compound	symmetry	method	result
Eu4Mg4Fe3H22	P-43m	DFT (r2SCAN)	formation enthalpy -0.48 eV/atom
KTi2Br8	P-1	r²SCAN+U+rVV10	electron effective mass at 5° from the b axis 5.3 m₀; conduction-band effective mass 6° off the bc-plane normal 16 m₀